With DFT-r2SCAN, we obtain for LuVO₃ perovskite (P = 15 GPa) a longest center-to-vertex distance in the Lu coordination polyhedron of 2.571 Å and a volume change of -6.294 %.

Calculations on Lu₂Br₅ (No. 11) (ε_[010] = -3%, uniaxial) with r2SCAN+D3(BJ) yield a longest center-to-vertex distance in the Lu coordination polyhedron of 3.145 Å and a mean lateral strain ε_lat of 1.032 %.